First-principles data

Within B2GP-PLYP-D3(BJ)//ωB97X-D3(BJ), the Cl⁻ + SiCl⁺ ion-pair channel of gas-phase SiCl₂ under electron impact (remark: not checked against measurements) is found to have a thermochemical reaction threshold ΔE(0 K) of 8.15 eV.
Within r2SCAN-D4//ωB97X-D3(BJ), the gas-phase dissociative electron attachment e⁻ + Si(OH)2(OEt)2 → Si(OH)(OEt)2 + OH⁻ (remark: not checked against measurements) is found to have a thermochemical reaction threshold ΔE(0 K) of 4.01 eV.
Within r2SCAN-D4//ωB97X-D3(BJ), the gas-phase dissociative ionization e⁻ + ReO2H → Re(O)H⁺ + O + 2 e⁻ (remark: not checked against measurements; a ground state's spin is unsure) is found to have a thermochemical reaction threshold ΔE(0 K) of 15.71 eV.
the dissociative attachment of a free electron to TaO₂I (gas phase, products TaOI⁻ and O) was studied in B2GP-PLYP-D3(BJ)//ωB97X-D3(BJ) (remark: not checked against measurements), where its thermochemical reaction threshold ΔE(0 K) equals 5.27 eV.
Within CCSD(T)//ωB97X-D3(BJ), the F⁻ + ZnI⁺ ion-pair channel of gas-phase ZnFI under electron impact (remark: not checked against measurements) is found to have a thermochemical reaction threshold ΔE(0 K) of 10.11 eV.
Within B2GP-PLYP-D3(BJ)//ωB97X-D3(BJ), the gas-phase dissociative ionization e⁻ + AgCl(CNMe) → Ag(CNMe) + Cl⁺ + 2 e⁻ (CNMe: methyl isocyanide) (remark: not checked against measurements) is found to have a thermochemical reaction threshold ΔE(0 K) of 17.42 eV.
Within r2SCAN-D4//ωB97X-D3(BJ), the electron-induced ion-pair dissociation of gaseous C₆F₁₂O into CF₃⁺ and CF₃CFC(O)CF₂CF₃⁻ (parent molecule: perfluoro(2-methyl-3-pentanone)) (remark: not checked against measurements) is found to have a thermochemical reaction threshold ΔE(0 K) of 8.88 eV.
the gas-phase ion-pair formation e⁻ + CoH(chd) → CoH⁻ + chd⁺ + e⁻ (chd: 1,3-cyclohexadiene) was studied in r2SCAN-D4//ωB97X-D3(BJ) (remark: not checked against measurements; a ground state's spin is unsure), where its thermochemical reaction threshold ΔE(0 K) equals 9.04 eV.
the gas-phase dissociative electron attachment e⁻ + SiHFBr → SiHBr + F⁻ was studied in PBE0-D3(BJ)//ωB97X-D3(BJ) (remark: not checked against measurements), where its thermochemical reaction threshold ΔE(0 K) equals 1.88 eV.
the dissociative attachment of a free electron to ClOF (gas phase, products ClF⁻ and O) was studied in ωB97M-V//ωB97X-D3(BJ) (remark: not checked against measurements), where its thermochemical reaction threshold ΔE(0 K) equals -0.69 eV.
the gas-phase dissociative electron attachment e⁻ + IrOCl → IrO + Cl⁻ was studied in ωB97M-V//ωB97X-D3(BJ) (remark: not checked against measurements; unsure, as CCSD(T) disagrees; a ground state's spin is unsure), where its thermochemical reaction threshold ΔE(0 K) equals 0.41 eV.
the gas-phase ion-pair formation e⁻ + APTES → CH3CH2OSi(CH2CH2)(OCH2CH3)2⁻ (rearranged) + CH2NH2⁺ + e⁻ (parent molecule: (3-aminopropyl)triethoxysilane) was studied in r2SCAN-D4//ωB97X-D3(BJ) (remark: not checked against measurements), where its thermochemical reaction threshold ΔE(0 K) equals 8.96 eV.